* triclinic Sb2Si3S6 (P-1, #2): r2SCAN energy of formation -0.61 eV per atom
* trigonal Sc3InN4 (P-3m1, #164): r2SCAN energy of formation -1.61 eV per atom
* hexagonal TcRu3 (P6_3/mmc, #194): r2SCAN energy of formation -0.07 eV per atom
* rhombohedral Co12Ni (R-3, #148): r2SCAN energy of formation 0.01 eV per atom
* triclinic Ti2NbO5 (P-1, #2): r2SCAN+U energy of formation -3.00 eV per atom
* TaCo3Ru4 (P-6m2): r2SCAN energy of formation 0.04 eV per atom
* tetragonal Mn3MoN4 (I-42m, #121): r2SCAN energy of formation -0.60 eV per atom
* NiSi2S5 (C2/m): r2SCAN+rVV10 energy of formation -0.64 eV per atom
* orthorhombic Ru2P2S (Pnnm, #58): r2SCAN+rVV10 energy of formation -0.46 eV per atom
* tetragonal Cr2Ga3Si (P4mm, #99): r2SCAN energy of formation -0.05 eV per atom
* monoclinic MnMoO4 (P2_1, #4): r2SCAN+U energy of formation -1.97 eV per atom [experimental value: MnMoO4 (C2/m): formation enthalpy -284.8 kcal/mol (298 K, solution calorimetry)]
* monoclinic VSI (P2_1/m, #11): r2SCAN+rVV10 energy of formation -0.98 eV per atom
* Sr5VSb4 (Cmc21): r2SCAN energy of formation -0.96 eV per atom
* orthorhombic CuFeHf2O6 (Pca2_1, #29): r2SCAN+U energy of formation -2.77 eV per atom
* Ga2SiTe5 (Cmc21): r2SCAN+rVV10 energy of formation -0.25 eV per atom
* Sn3O2 (C2): r2SCAN+rVV10 energy of formation -1.10 eV per atom